* heavily doped InAs (F-43m) with 1.56% substitution of As by Se ([Se] = 2.8×10²⁰ cm⁻³), periodic array of neutral dopants, at the undoped r2SCAN+rVV10 lattice, no spin-orbit coupling: LAK on r2SCAN geometries (remark: not checked against measurements) EV(doped) − EV(undoped) with the host cores aligned -0.029 eV, unfolded weight at the valence band edge Ev 98 %, proportion of the VBM wavefunction residing on Se 0.5 %, doping-induced conduction band edge shift (aligned at the host cores) -0.045 eV, retained spectral weight at the conduction band minimum (CBM) 99 %, selenium character of the conduction band edge 0.8 %
* Te-doped Si (Fd-3m, 2.3×10²⁰ cm⁻³, 0.463 at.% substitutional Te), periodic array of neutral dopants, at the undoped r2SCAN lattice, no spin-orbit coupling: TASK on r2SCAN geometries (remark: not checked against measurements; its carriers are neither clearly free nor bound) EV(doped) − EV(undoped) with the host cores aligned -0.025 eV, unfolded weight at the valence band edge Ev 99 %, proportion of the VBM wavefunction residing on Te 0.7 %